DFT results

* ordered Cd0.8Zn0.2S0.2Te0.8 (R3m, No. 160), -1.5% (11-20) biaxial strain, out-of-plane dimension fixed: PET-MAD-S 1.6 (machine-learned potential) energy relative to the unstrained cell 4.607 meV/atom, mean in-plane stress, positive in tension -1.587 GPa
* Sc2ZrIn (Pmm2): DFT (PBEsol) (remark: without LO-TO splitting) highest zone-center phonon frequency 235 cm-1
* GdIr2Ga2 (I4/mmm, No. 139), uniaxial strain ∥ [001]: +1%: DFT (PBEsol) lattice constant a 4.180 Å, lattice constant c 10.07 Å, density 12.85 g/cm³, mean distance to the nearest neighbour 2.603 Å, shortest distance from Ir to its first shell of neighbours 2.452 Å, longest distance from Ir to its first shell of neighbours 2.452 Å
* Ca4YScS6 (C2/m, No. 12): hybrid DFT (HSE06) volume 21.4 Å³/atom
* RaPbSO6 (P312, No. 149): DFT (PBEsol) volume 15.1 Å³/atom
* Pb3Cl3IBr2 (R3, No. 146): DFT-LDA bulk modulus 22 GPa
* L10 VIr (P4/mmm), +1% biaxial strain in the (100) plane: AM05 (remark: without LO-TO splitting) highest zone-center phonon frequency 241 cm-1
* LuPd (Cmcm, No. 63), at the lattice parameters of YPd: hybrid DFT (HSE06) density of states within about 0.2 eV of the Fermi level 0.521 states/eV per atom, mean Fermi velocity 6.164 10⁵ m/s
* ZrInSn2 (P4/mmm): DFT-LDA formation energy -0.16 eV/atom
* WVSiGe3 (Cm, No. 8): DFT (PBEsol) formation energy -0.21 eV/atom
* Zr3S5Se (R3, No. 146): HSE06+D3(BJ) formation energy -1.81 eV/atom
* NaCoO2 (R-3m, No. 166), at the lattice parameters of NaInO2: DFT-LDA calculated smallest direct gap 0.610 eV
* Au2CaSiTe4 (I-42m, No. 121): DFT (PBEsol) formation energy -0.32 eV/atom
* Y3InN (Pm-3m, No. 221), (001) in-plane biaxial strain of +0.75%: BEEF-vdW (remark: without LO-TO splitting) highest zone-center phonon frequency 396 cm-1
* Zr2Sb (I4/mmm, No. 139): HSE03 calculated band gap 0.00 eV
* La3ZnIn2 (P4/mmm, No. 123): DFT (PBEsol) density of states within about 0.4 eV of the Fermi level 0.844 states/eV per atom
* CaAuSb (P63mc, No. 186), uniaxial strain ∥ [1-100]: -1.2%: PET-OMat-S (machine-learned potential) energy relative to the unstrained cell 0.918 meV/atom, uniaxial stress, positive in tension -0.956 GPa
* NaLi2O9 (Imm2, No. 44): LAK (remark: doubtful: it includes the strain energy of another functional's geometry) formation energy -0.67 eV/atom
* CdAlAsTe (R3m): mBJ hole mass (harmonic mean over directions) 0.313 m_e
* Zn2ZrN2 (P-3m1), on the lattice of Mg2ZrN2: DFT-LDA density of states within about 0.2 eV of the Fermi level 0.131 states/eV per atom
* Cu3Au3As2 (Fmmm, No. 69): optB88-vdW mean electron effective mass 0.24 m_e
* ordered CuBS0.5Se1.5 (C2, No. 5): DFT-LDA mean electron effective mass 0.41 m_e
* Ba3Sn2O7 (Cmmm): DFT (PBEsol) volume 15.6 Å³/atom
* Sr2ScAg3 (P4/mmm): HSEsol density of states within about 0.2 eV of the Fermi level 0.645 states/eV per atom, shear modulus (Hill average) 19.01 GPa, Young's modulus (Hill average) 49.63 GPa, elastic constant C11 59.90 GPa, elastic constant C12 38.43 GPa, elastic constant C13 27.53 GPa